{"compound": "MnPdP", "space_group": "P4/nmm", "system": "(100) surface, 9.1 Å film", "method": "optB88-vdW", "work function [eV]": 4.43}
{"compound": "WTiC2", "space_group": "P31m", "method": "PBEsol+DMFT", "largest lasting moment of a d shell in the paramagnet [μB]": 0.120, "largest instantaneous moment of a d shell [μB]": 1.525}
{"compound": "SrAu3", "space_group": "R-3m", "system": "(11-20) surface, 4.7 Å film", "method": "DFT (PBEsol)", "work function [eV]": 4.75}
{"compound": "MnTeMoO6", "system": "substitutional sulfur impurity at the oxygen site (S_{O}) (3-fold site) in a sheet, sublattice concentration 1/24", "method": "r2SCAN meta-GGA", "remark": "not the ground state", "net spin moment of the cell [μB]": 20, "largest spin moment on one atom [μB]": 4.375}